DFT results

crystal & space group & system & method & remark & result \\
\hline
NiPtGe4 & P21212 & 2 + 2 superlattice & HISS & - & volume 16.2 Å³/atom \\
tetragonal LiPdCu$_{6}$ & P4/mmm & 1 + 1 superlattice & PBEsol & - & enthalpy of formation -0.06 eV per atom \\
tetragonal Os$_{2}$MnCoSn$_{8}$ & P422 & 1 + 1 superlattice & r²SCAN & - & electronic density of states near the Fermi level (within about 0.4 eV) 0.504 states/eV per atom; spin polarization around the Fermi energy -29.93 %; largest single-site spin moment (m$_{max}$) 3.426 μ_B \\
monoclinic AgCdInS$_{3}$ & Cm & - & r²SCAN & doubtful & hole effective mass (harmonic mean over directions) 0.973 m_0 \\
tetragonal Cr$_{6}$CoRh & P-4m2 & 2 + 2 superlattice & MS0 & doubtful: the cell isn't fully relaxed & electronic density of states near the Fermi level (within about 0.4 eV) 0.790 states/eV per atom; spin polarization around the Fermi energy 20.89 %; largest single-site spin moment (m$_{max}$) 1.347 μ_B \\
CoVS3 & P21/m & - & r²SCAN & - & electronic density of states near the Fermi level (within about 0.4 eV) 0.467 states/eV per atom \\
rhombohedral Sr$_{2}$CoGe & R3m & - & r²SCAN & - & cell length a 4.148 Å; cell length c 24.82 Å; D$_{calc}$ 4.132 g/cm³; average nearest-neighbor distance ⟨d$_{NN}$⟩ 2.788 Å; mean Sr–neighbor distance (6 nearest neighbors) 3.182 Å \\
Pd2TeSeS2 & P21 & 2 + 2 superlattice & HSE06 & - & calculated band gap 1.54 eV \\
ThSi2-type USi$_{2}$ & - & - & PBEsol & - & single-crystal elastic constant C33 258.4 GPa; single-crystal elastic constant C44 91.15 GPa; Voigt-Reuss-Hill Poisson ratio ν$_{VRH}$ 0.275; v$_{L}$ (polycrystal) 5.227 km s⁻¹; polycrystalline transverse sound velocity 2.912 km s⁻¹; Debye characteristic temperature from elastic data 373.5 K \\
rhombohedral K$_{2}$FeRuO$_{6}$ & R-3m & 2 + 2 superlattice & PBEsol+DMFT & - & largest local d moment surviving at long times in the paramagnet 3.683 μ_B; largest instantaneous d-electron local moment 3.864 μ_B \\
Cd2SeS & P3m1 & 3 + 3 superlattice & PET-OMAD-S (machine-learned potential) & - & Hill shear modulus 15.74 GPa; Hill Young's modulus E$_{H}$ 43.11 GPa; Voigt-Reuss-Hill Poisson ratio ν$_{VRH}$ 0.370; v$_{L}$ (polycrystal) 3.798 km s⁻¹; polycrystalline transverse sound velocity 1.727 km s⁻¹; Debye characteristic temperature from elastic data 194.6 K \\
trigonal K$_{6}$OS$_{2}$ & P-3m1 & - & HSE06 & doubtful: it includes the strain energy of another functional's geometry & enthalpy of formation -1.04 eV per atom \\
anti-CdI2-type Ta$_{2}$C & - & - & r²SCAN & - & single-crystal elastic constant C33 531.2 GPa; single-crystal elastic constant C44 138.4 GPa; Voigt-Reuss-Hill Poisson ratio ν$_{VRH}$ 0.267; v$_{L}$ (polycrystal) 5.621 km s⁻¹; polycrystalline transverse sound velocity 3.168 km s⁻¹; Debye characteristic temperature from elastic data 437.4 K \\
orthorhombic ordered Cu$_{2}$Sn$_{0.5}$Ge$_{0.5}$STe$_{2}$ & Pmm2 & 1 + 1 superlattice & PBEsol & - & volume 24.1 Å³/atom \\
monoclinic SrNiCuAu & Pc & 2 + 2 superlattice & r²SCAN & - & mean Cu–neighbor distance (6 nearest neighbors) 2.486 Å; mean Au–neighbor distance (6 nearest neighbors) 2.633 Å \\
rhombohedral ordered In$_{2}$Se$_{0.5}$S$_{0.5}$ & R-3m & 2 + 2 superlattice & HISS & - & calculated band gap 0.00 eV \\